First-principles data

Zn₈S₄Se₃Te (Pmm2, no. 25), neutral Zn vacancy defect (Vac_{Zn}) (site 5 of 5), 32-atom cell, from the pure elements by SevenNet-0 (machine-learned potential) -> defect formation energy 2.6 eV
Ta4CuTe4Se4 (I-4m2), neutral Te vacancy, 26-atom cell, from the pure elements by DFT-PBEsol -> defect formation energy 2.3 eV
La2H5 (I41/amd), neutral O interstitial, 28-atom cell, H-rich by DFT (r2SCAN) -> defect formation energy -5.4 eV
LiVF₆ (C2/m, no. 12), neutral F vacancy defect (Va_{F}) (site 1 of 2), 32-atom cell, from the pure elements by r²SCAN+D3(BJ)-ATM -> defect formation energy 3.0 eV
K2CdAsH (P21/m), neutral O interstitial, 30-atom cell, from the pure elements by hybrid DFT (HSE06) -> defect formation energy -3.3 eV
InAl₅PAs₅ (P1, no. 1), neutral As vacancy defect (Vac_{As}) (site 1 of 5), 36-atom cell, from the pure elements by DFT-PBEsol -> defect formation energy 3.4 eV
BaAuGe (P6₃/mmc, no. 194), neutral antisite Au on the Ge sublattice (Au_{Ge}), 24-atom cell, from the pure elements by hybrid DFT (HSE06) (remark: doubtful: it includes the strain energy of another functional's geometry) -> defect formation energy -0.2 eV
Co₂AlGe (Fm3̄m, no. 225), neutral antisite Ge on the Al sublattice (Ge_{Al}), 32-atom cell, from the pure elements by PET-OMat-S (machine-learned potential) -> defect formation energy 1.3 eV
W₃SnS₇Se (P3m1, no. 156), neutral F interstitial (Fᵢ), 36-atom cell, from the pure elements by r²SCAN+SOC (remark: doubtful: it includes the strain energy of another functional's geometry) -> defect formation energy 1.0 eV
Sc₂CoSnO₆ (R3, no. 146), neutral antisite Sc on the Co sublattice (Sc_{Co}), 40-atom cell, from the pure elements by r²SCAN+rVV10 -> defect formation energy -5.2 eV
In₇GaSb₈ (Pmm2, no. 25), neutral H interstitial (Hᵢ), 32-atom cell, from the pure elements by hybrid DFT (HSE06) (remark: doubtful: it includes the strain energy of another functional's geometry) -> defect formation energy 1.4 eV
CaLa2Zn (P4/mmm), neutral La vacancy, 32-atom cell, from the pure elements by DFT-PBEsol -> defect formation energy 1.5 eV
HfZrNb₂N₄ (P3m1, no. 156), neutral antisite Nb on the Zr sublattice (Nb_{Zr}), 32-atom cell, from the pure elements by r²SCAN+SOC -> defect formation energy 1.1 eV
V₂TaNbO₈ (Immm, no. 71), neutral vanadium vacancy defect (Va_{V}), 36-atom cell, from the pure elements by DFT (r2SCAN) (remark: doubtful: the run may have ended in a false, metastable or unconverged electronic or spin state) -> defect formation energy 4.4 eV
Zr₃Nb₄N₇ (Cm, no. 8), neutral N vacancy defect (Vac_{N}) (site 7 of 7), 42-atom cell, from the pure elements by DFT (r2SCAN) -> defect formation energy 2.8 eV
Sr2Pt3Ga4Sn (P-4m2), neutral Pt vacancy (5-fold site), 30-atom cell, from the pure elements by PET-OMAD-S (machine-learned potential) -> defect formation energy 1.9 eV